Simulation summary

A Sb atom (bonded to 4 Ga at 2.63 to 2.67 Å; 8.1 Å into the GaSb from the interface) in a stack of Al₂O₃/Ga-terminated GaSb(001) was studied in HSE06 ΔSCF (remark: atoms' shifts narrowly missed their lab check; one small model of the interface), where its Sb 3d chemical shift from the average binding energy in the bulk-like region of the GaSb equals 0.00 eV.